r²SCAN predicts that the 13 O atoms (those within 4 Å of the defect) at interstitial H (charge -1; as H on metal; nearest metals Zn at 1.7 Å, Zn at 2.0 Å, In at 2.4 Å, In at 2.8 Å and Ga at 3.6 Å) in non-crystalline In–Ga–Zn oxide with [In]:[Ga]:[Zn] = 2:3:1 (remark: not checked against measurements; a learned potential made the glass; usually not the lowest form at this charge; includes a lasting rearrangement of the glass; without the cell's charged background, about 0.2 eV higher per unit of positive charge) has an average defect-induced change in the initial-state O 1s binding energy of the same atoms of 0.04 eV. r²SCAN predicts that the 16 O atoms (those within 4 Å of the defect) at an O vacancy with one H 2.6 Å away (charge -1; as H on metal; the missing O was bonded to 2 In and 2 Zn; the metals nearest to the vacant site are In at 1.6 Å, In at 2.0 Å, Zn at 2.2 Å, Zn at 2.3 Å and Ga at 3.4 Å) in low-density amorphous InGaZnO<sub>4</sub> (5.24 g/cm³) (remark: not checked against measurements; a learned potential made the glass; metals trap two of the electrons, and in HSE06 such forms are almost never as stable as charge +1; without the cell's charged background, about 0.2 eV higher per unit of positive charge) has an average defect-induced change in the initial-state O 1s binding energy of the same atoms of -0.11 eV. r²SCAN gives the 13 O atoms (those within 4 Å of the defect) at interstitial H (charge -1; as H on metal; nearest metals Ga at 1.6 Å, Ga at 2.3 Å, Ga at 2.4 Å, Ga at 2.9 Å and In at 3.2 Å) in indium gallium oxide (amorphous, 1 In per 5 Ga) (remark: not checked against measurements; a learned potential made the glass; usually not the lowest form at this charge; without the cell's charged background, about 0.2 eV higher per unit of positive charge) an average defect-induced change in the initial-state O 1s binding energy of the same atoms of 0.00 eV. r²SCAN predicts that the 12 non-hydroxyl O atoms (those within 4 Å of the defect) at interstitial H (charge +1; as a hydroxyl; nearest metals Zn at 2.4 Å, Zn at 2.4 Å, Zn at 2.5 Å, Zn at 2.5 Å and In at 3.0 Å) in amorphous In-Zn oxide (In:Zn = 1:3) (remark: not checked against measurements; a learned potential made the glass; includes a lasting rearrangement of the glass; without the cell's charged background, about 0.2 eV higher per unit of positive charge) has an average defect-induced change in the initial-state O 1s binding energy of the same atoms of -0.02 eV. r²SCAN gives the 12 O atoms (those within 4 Å of the defect) at an O vacancy (charge +2; the missing O was bonded to 1 In and 2 Ga; nearest metals Ga at 1.9 Å, Ga at 2.1 Å, In at 2.4 Å, In at 3.4 Å and In at 3.6 Å) in amorphous In-Ga oxide (In:Ga = 1:1) (remark: not checked against measurements; a learned potential made the glass; without the cell's charged background, about 0.2 eV higher per unit of positive charge) an average defect-induced change in the initial-state O 1s binding energy of the same atoms of 0.39 eV. PBEsol on HSE06 geometries gives the model's 11 O atoms bonded to two Al and one Hf in the amorphous Al2O3 in a stack of amorphous HfO2 on amorphous Al2O3 (remark: atoms' shifts narrowly missed their lab check; one small model of the interface) an average initial-state O 1s core-level shift relative to the mean binding energy inside the amorphous Al<sub>2</sub>O<sub>3</sub> of 0.26 eV, a lowest initial-state contribution to the oxygen 1s chemical shift from the mean peak position inside the amorphous Al<sub>2</sub>O<sub>3</sub> of -0.30 eV and an O 1s ΔBE_max (initial state, vs. a-Al<sub>2</sub>O<sub>3</sub> interior mean) of 0.71 eV. r²SCAN predicts that the 11 non-hydroxyl O atoms (those within 4 Å of the defect) at interstitial H (charge -1; as a hydroxyl; nearest metals Ga at 2.3 Å, Zn at 2.4 Å, In at 3.0 Å, Ga at 3.1 Å and In at 3.1 Å) in non-crystalline In–Ga–Zn oxide with [In]:[Ga]:[Zn] = 1:1:2 (remark: not checked against measurements; a learned potential made the glass; it may ionize in a larger cell; metals trap two of the electrons, and in HSE06 such forms are almost never as stable as charge +1; without the cell's charged background, about 0.2 eV higher per unit of positive charge) has an average defect-induced change in the initial-state O 1s binding energy of the same atoms of -0.17 eV. r²SCAN predicts that the 20 O atoms (those within 4 Å of the defect) at an O vacancy with one H 3.8 Å away (charge -1; as H on metal; the missing O was bonded to 3 In and 1 Zn; the metals nearest to the vacant site are Zn at 1.8 Å, In at 1.8 Å, In at 2.2 Å, Zn at 2.9 Å and In at 3.2 Å) in amorphous In-Zn oxide (In:Zn = 2:1) (remark: not checked against measurements; a learned potential made the glass; it may ionize in a larger cell; metals trap two of the electrons, and in HSE06 such forms are almost never as stable as charge +1; without the cell's charged background, about 0.2 eV higher per unit of positive charge) has an average defect-induced change in the initial-state O 1s binding energy of the same atoms of 0.01 eV. r²SCAN predicts that the 13 O atoms (those within 4 Å of the defect) at an O vacancy (charge +2; the missing O was bonded to 3 In; nearest metals In at 2.1 Å, In at 2.1 Å, In at 2.7 Å, Zn at 3.0 Å and In at 3.8 Å) in amorphous In-Zn oxide (In:Zn = 5:1) (remark: not checked against measurements; a learned potential made the glass; without the cell's charged background, about 0.2 eV higher per unit of positive charge) has an average defect-induced change in the initial-state O 1s binding energy of the same atoms of 0.17 eV. r²SCAN gives the 11 non-hydroxyl O atoms (those within 4 Å of the defect) at interstitial H (charge -1; as a hydroxyl; nearest metals In at 2.5 Å, In at 2.7 Å, In at 2.9 Å, In at 2.9 Å and In at 3.1 Å) in amorphous-phase In<sub>2</sub>O<sub>3</sub> (remark: not checked against measurements; a learned potential made the glass; the structure isn't a minimum in HSE06; it may ionize in a larger cell; metals trap two of the electrons, and in HSE06 such forms are almost never as stable as charge +1; without the cell's charged background, about 0.2 eV higher per unit of positive charge) an average defect-induced change in the initial-state O 1s binding energy of the same atoms of -0.13 eV. r²SCAN predicts that the 12 O atoms (those within 4 Å of the defect) at an O vacancy (charge +2; the missing O was bonded to 3 Ga; nearest metals Ga at 1.9 Å, Ga at 2.1 Å, Ga at 2.4 Å, Ga at 3.1 Å and In at 3.3 Å) in indium gallium oxide (amorphous, 1 In per 2 Ga) (remark: not checked against measurements; a learned potential made the glass; without the cell's charged background, about 0.2 eV higher per unit of positive charge) has an average defect-induced change in the initial-state O 1s binding energy of the same atoms of 0.20 eV. r²SCAN gives the 12 O atoms (those within 4 Å of the defect) at interstitial H (charge -1; as H on metal; nearest metals In at 1.8 Å, In at 1.9 Å, In at 3.1 Å, In at 3.3 Å and Ga at 3.4 Å) in non-crystalline In–Ga–Zn oxide with [In]:[Ga]:[Zn] = 3:1:1 (remark: not checked against measurements; a learned potential made the glass; usually not the lowest form at this charge; without the cell's charged background, about 0.2 eV higher per unit of positive charge) an average defect-induced change in the initial-state O 1s binding energy of the same atoms of -0.15 eV.